Computed values

Q: What does rev-vdW-DF2 give for Al(CH3)Cp adsorbed on Al-terminated Ni2Al3(10-11)?
A: The shortest bond from adsorbate Al to surface Al is 2.59 Å, the shortest interfacial C–Al bond, adsorbate C to surface Al is 2.06 Å, the longest intra-adsorbate Al-C bond length is 2.21 Å and the r_max(C–C), adsorbate-internal bonds is 1.56 Å.

Q: What does rev-vdW-DF2 give for Al(N(CH3)2)3(ads) on NiAl(100) (Al termination)?
A: The shortest bond from adsorbate Al to surface Al is 2.53 Å, the shortest interfacial N–Al bond, adsorbate N to surface Al is 2.02 Å, the longest intra-adsorbate Al-N bond length is 2.03 Å and the longest intra-adsorbate C-N bond length is 1.49 Å.